crystal & space group & case & theory & remark & result \\
\hline
the reaction Mo((CH3)3CN)2Cl2* → Mo(CH3C(CH2)(CH3)N)((CH3)3CN)Cl2* + H* on Mo(110) precovered with 3.4 C2H5 per nm² & - & 1.75 nm² cell & harmonic transition-state theory on r2SCAN+rVV10//rev-vdW-DF2 & the same calculation in rev-vdW-DF2 missed its lab check on clean surfaces' barriers; may be too fast, as any rise to the separated fragments isn't counted & log10 of the reaction probability per collision from the gas (300 °C, if the layer doesn't block it) 0.0 \\
hydrogen interstitial (H_i) in a-In-Ga-Zn-O with In:Ga:Zn = 10:1:1 & - & EF − E_CBM = 0, Δμ = 0 with respect to ½H2 & hybrid DFT (HSE06) & a learned potential made the glass; not checked against measurements & standard deviation over sites of the formation energy (charge -1, counting only the hydride at -1) 0.45 eV \\
2H-MoTe2 & P63/mmc & interstitial N & DD-RSH-CAM & a lower state may be missing; this method missed its lab check & highest stable charge 1 e; lowest stable charge -1 e \\
gaseous Al(vinyl)3 & - & name: trivinylaluminium & binary-encounter-Bethe (BEB) theory on Hartree-Fock orbitals with an ωB97M-V threshold & not checked against measurements & total electron-impact ionization cross section at 12 eV 1.43 Å²; total electron-impact ionization cross section at 15 eV 3.65 Å² \\
RuCp2 adsorbed on Ru(10-15) precovered with 11.8 H per nm² & - & 1.69 nm² cell & rev-vdW-DF2 & an adsorbate's ring lies on the surface, and has nearly left its metal & shortest bond from adsorbate Ru to surface Ru 2.58 Å; shortest bond from adsorbate C to surface Ru 2.13 Å; longest Ru-C bond length within the adsorbate 2.45 Å; Ru-H bond length within the adsorbate 1.92 Å; C-H bond length within the adsorbate 1.15 Å; longest C-C bond length within the adsorbate 1.50 Å \\
gas-phase dissociative ionization e⁻ + Cr(CO)4(SMe2) → Cr(CO)4 + Me2S⁺ + 2 e⁻ & - & - & ωB97M-V//ωB97X-D3(BJ) & not checked against measurements & thermochemical threshold energy at 0 K 9.97 eV \\
Cu3Al & Pmmn & free-standing 0.63 nm diameter [100] nanowire, a shorter than b, 11 atoms per repeat, as Al3Cu8 & PBEsol on rescaled r2SCAN geometries & not checked against measurements & excess energy over the bulk crystal (0 K, surplus atoms referred to Al metal) 0.929 eV/atom; excess energy per nominal surface area (0 K, surplus atoms referred to Al metal) 1.97 J/m² \\
silicon-rich amorphous SiN:H containing 13 at.% hydrogen (modeled as Si52N56H16) & - & one HF molecule, most stable location in one simulation box, center-to-nearest-atom distance in undisturbed glass: 1.1 Å, shortest contact: H···N 1.57 Å & rev-vdW-DF2 on r2SCAN+rVV10 geometries & not checked against measurements; the glass is a bond-switching model; for the intact gas, which may also react with the glass & solution energy (from the free gas, negative if bound) -0.60 eV \\